DFT results

* rhombohedral AlLaO3, Ta_La: DFT (r2SCAN) tantalum Bader net charge at a total defect charge of +2 2.99 e, tantalum Bader net charge at a total defect charge of +1 2.52 e, tantalum Bader net charge at a total defect charge of 0 2.07 e, tantalum Bader net charge at a total defect charge of -1 1.76 e
* antimonselite (Sb2Se3), Ta_i: r2SCAN+rVV10 (remark: the guest may have taken a host atom's site; this charge state isn't settled) tantalum Bader net charge at a total defect charge of +2 1.67 e
* galena (PbS), Ta_Pb: r2SCAN+rVV10 tantalum Bader net charge at a total defect charge of +3 2.21 e
* ordered Ga0.25Al0.75P (space group P-43m), Ta_Al, chemically ordered alloy: DFT (r2SCAN) tantalum Bader net charge at a total defect charge of +2 1.76 e, tantalum Bader net charge at a total defect charge of +1 1.62 e, tantalum Bader net charge at a total defect charge of 0 1.42 e